Crystal; Functional; Remark; ΔE of dissociation at 0 K [eV]
gas-phase dissociation SiMe2(NMe2)⁻ → SiMe(NMe2) + CH3⁻; ωB97M-V//ωB97X-D3(BJ); not checked against measurements; 2.80